Computed values

| compound | space group | functional | result |
|---|---|---|---|
| BaSiS3 | C2/m | HSE06 | average nearest-neighbor distance around Si (CN = 4) 2.118 angstrom |
| Cu2NiO5Si | C2/m | r²SCAN | average nearest-neighbor distance around Si (CN = 4) 1.640 angstrom |
| ordered Sr2Si0.5Ge0.5O4 | Pc | HSE06 | average nearest-neighbor distance around Si (CN = 4) 1.640 angstrom; average nearest-neighbor distance around Ge (CN = 4) 1.750 angstrom |
| ordered GeSn0.5Si0.5C3 | Cm | r²SCAN | average nearest-neighbor distance around Si (CN = 4) 1.875 angstrom; average nearest-neighbor distance around Sn (CN = 4) 2.171 angstrom |
| In4SiGeS10 | P1 | HSE06 | average nearest-neighbor distance around Si (CN = 4) 2.140 angstrom |